Computed values

* Hf3Al (Pm-3m): DFT (PBE) average volume per atom 20.4 Å3/atom
* MgV2B5 (R-3m, rhombohedral): DFT (r2SCAN) mass density 4.22 g/cc, decomposition energy ΔE_d (compound minus competing phases) 32 meV atom⁻¹, cohesion energy 5.85 eV per atom, DOS(E_F) 0.36 per eV per atom